First-principles data

monoclinic C₃₄H₂₂S₄ (space group C2/m), at 1.5 GPa | DD-PBE0 (remark: doubtful: the k-mesh, or the interpolation on it, may be too coarse) | calculated minimum direct energy gap: 1.473 eV
trigonal indium aluminum nitride In₂AlN₃ (space group P3̄m1) | HSE | calculated minimum direct energy gap: 2.357 eV
tetragonal K₂GeBr₆ (space group I4/m), in the unit cell of K₂GeCl₆ | HSE | calculated minimum direct energy gap: 1.575 eV
rhombohedral CdLaPTe (space group R3̄m) | r²SCAN | calculated minimum direct energy gap: 0.680 eV